Computed values

ScPdP in F-43m | PET-OMat-S (machine-learned potential) | ΔEf -1.0 eV atom⁻¹
ZrGaTl2 in I4/mmm | DFT (r2SCAN) | ΔEf -0.1 eV atom⁻¹
yttrium vanadate in P4/nbm | DFT (LDA) | ΔEf -3.4 eV atom⁻¹
CaO3 in Aea2 | DFT (LDA) | ΔEf -1.8 eV atom⁻¹